Calculated properties

ordered In₀.₆₂₅Ga₀.₁₂₅Al₀.₂₅P₀.₇₅Sb₀.₂₅ (Fmm2, #42) was studied in SCAN (remark: doubtful: it includes the strain energy of another functional's geometry), where its Ga₃AlP₃Sb–In₃AlP₃Sb mixing energy (Pmm2 endmembers as reference) equals 2.551 meV/atom.